Simulation summary

| Formula | Space group | Case | Method | Remark | Result |
|---|---|---|---|---|---|
| (001) orthorhombic Pb2CdTe3 surface | Immm, no. 71 | 19.9 Å thick layer | SCAN+rVV10 | - | ionization potential 4.59 eV |
| La3MnGaS7 | P63 | Se substituting for S (site 1 of 3), 1 in 14 | HSE12s | not the ground state | calculated widest gap near the Fermi level 2.933 eV; calculated gap between filled and empty levels 2.933 eV; net spin moment of the cell 10 μB; largest spin moment on one atom 4.587 μB |
| monoclinic HfTi2TaS2Te5Se | Pm, no. 6 | - | rVV10 | - | volume 26.5 Å³/atom |
| MgAu4Zn2Al | R-3m | Si substituting for Al, 1 in 4 | r2SCAN meta-GGA | - | substitution energy 1.70 eV |
| tetragonal VMnGa | I4mm, no. 107 | neutral vanadium-on-gallium antisite, 27 atoms per supercell, pure elements as reference | mBEEF | doubtful: it includes the strain energy of another functional's geometry | formation energy -0.43 eV |
| (110) tetragonal Ta3Ru2Al surface | P4/mmm, no. 123 | 8.4 Å thick layer | DFT-LDA | - | work function 4.71 eV |
| (100) tetragonal MgLaSn surface | P4/nmm, no. 129 | 13.8 Å thick layer | optB88-vdW | - | surface energy 1.08 J/m2 |
| monoclinic Li3SbNi2O6 | C2/m, no. 12 | Li_Ni^{0} center, calculated in a cell of 36 atoms | r2SCAN+rVV10 | - | net spin moment of the cell 9 μB; largest spin moment on one atom 1.661 μB |
| monoclinic Mg2RhAl4Ge2 | C2/m, no. 12 | Rh_i^{0} center, 36 atoms per supercell, pure elements as reference | DFT-LDA | doubtful: it includes the strain energy of another functional's geometry | formation energy -1.55 eV |
| (100) monoclinic Mg3Hf2TiN6 surface | C2/m, no. 12 | 19.8 Å thick layer | r2SCAN+D3(BJ)+SOC | - | electron affinity 2.81 eV |
| (110) tetragonal InSn2Sb surface | I-42d, no. 122 | 7.0 Å thick layer | DFT (PBEsol) | - | density of states within about 0.2 eV of the Fermi level 0.236 states/eV per atom |
| tetragonal CsAgCdTe2 | I-4m2, no. 119 | Bi_Te center, x_Bi = 25% | HSE06 hybrid DFT | - | calculated widest gap near the Fermi level 1.046 eV; calculated gap between filled and empty levels 0.000 eV |